Computed values

When a complex of La incorporated on the Hf sublattice and Nb incorporated on the Hf sublattice (La_Hf–Nb_Hf) in baddeleyite-type HfO2 (minimum-energy configuration at every charge state) is calculated with HSE06 (remark: the supercell may bias an open shell's anisotropy; not checked against measurements), the formation enthalpy change ΔHf of the defect (q = -1, EF = E_VBM) at -1.5% hydrostatic volumetric strain is 232 meV, the formation enthalpy change ΔHf of the defect (q = -1, EF = E_VBM) at +1.5% hydrostatic volumetric strain is -235 meV, the change in defect formation energy at +2% biaxial strain in the (001) plane for charge state -1, with the Fermi level at the VBM is -500 meV, the formation energy relative to the unstrained crystal at -1% strain under [100] uniaxial stress, charge -1, Fermi energy at the valence band edge is 111 meV and the formation energy relative to the unstrained crystal at +1% strain under [100] uniaxial stress, charge -1, Fermi energy at the valence band edge is -118 meV.